DFT results

DFT-PBEsol predicts that Pb2CdSnTe4 (space group Cmmm, orthorhombic) has a formation energy of -0.29 eV per atom.

PET-OMat-S (machine-learned potential) predicts that LaGa2 (space group P6/mmm, hexagonal) (+2% uniaxial deformation along [1-100], cell otherwise fixed) has a lowest optical phonon at the zone centre (negative if imaginary) of 46.08 cm⁻¹.